Simulation summary

## BaSrTiS4 in P21/m
r²SCAN results
formation enthalpy: -2.12 eV/atom

## BrCsF2 in Pnnm, No. 58, pressure: 8 GPa
GGA-PBEsol results
remark: without LO-TO splitting
highest phonon wavenumber at q = 0 (without LO–TO splitting): 456 cm-1